- IrB (P4/nmm): DFT-r2SCAN (ρλ)_ab 9.169 10⁻¹⁶ Ω m², ρ × λ parallel to the c axis 25.33 10⁻¹⁶ Ω m²
- hexagonal LaCa (No. 187): DFT-PBEsol (ρλ)_ab 20.38 10⁻¹⁶ Ω m², ρ × λ parallel to the c axis 11.62 10⁻¹⁶ Ω m²
- rhombohedral Rh3PtCa2 (No. 166): DFT-PBEsol (ρλ)_ab 11.84 10⁻¹⁶ Ω m², ρ × λ parallel to the c axis 11.98 10⁻¹⁶ Ω m², VRH Poisson's ratio 0.303, longitudinal wave speed cL in a polycrystal 5.022 km/s, polycrystalline transverse sound velocity 2.668 km/s, elastic-constant Debye temperature TD 342.1 K
- Zr2In (P63/mmc): DFT-PBEsol (ρλ)_ab 19.32 10⁻¹⁶ Ω m², ρ × λ parallel to the c axis 6.415 10⁻¹⁶ Ω m², VRH Poisson's ratio 0.297, longitudinal wave speed cL in a polycrystal 4.811 km/s, polycrystalline transverse sound velocity 2.585 km/s, elastic-constant Debye temperature TD 308.4 K
- SrAu2Zn (R-3m), on the lattice of SrRh2Zn: DFT-r2SCAN (ρλ)_ab 10.39 10⁻¹⁶ Ω m², ρ × λ parallel to the c axis 30.17 10⁻¹⁶ Ω m²
- BaYTe2 (R-3m): DFT-r2SCAN (ρλ)_ab 21.08 10⁻¹⁶ Ω m², ρ × λ parallel to the c axis 26.67 10⁻¹⁶ Ω m²
- tetragonal Ag2Y3Lu (No. 123): DFT-PBEsol (ρλ)_ab 11.50 10⁻¹⁶ Ω m², ρ × λ parallel to the c axis 50.42 10⁻¹⁶ Ω m², VRH Poisson's ratio 0.283, longitudinal wave speed cL in a polycrystal 3.722 km/s, polycrystalline transverse sound velocity 2.047 km/s, elastic-constant Debye temperature TD 231.8 K
- V2RhC (R3m): DFT-r2SCAN (ρλ)_ab 8.881 10⁻¹⁶ Ω m², ρ × λ parallel to the c axis 24.98 10⁻¹⁶ Ω m²